Calculated properties

Compound	Symmetry	Theory	Volume [Å³ per atom]
ZrNb2O5	R-3	r²SCAN+rVV10	13.5
Y2Sc2ZrP3	P21/m	r²SCAN+rVV10	20.8
NiBe₂	No. 139	r2SCAN meta-GGA	8.5
YCu	No. 141	r2SCAN meta-GGA	21.7
TiNbVAl	No. 216	r2SCAN meta-GGA	16.2
Ti₂Pt₃Ag	No. 57	r2SCAN meta-GGA	15.9
Tl₈In₆Se₁₁	No. 8	HSE06+D3	29.4
NaSr6Ni3O12	R32	r2SCAN meta-GGA	12.9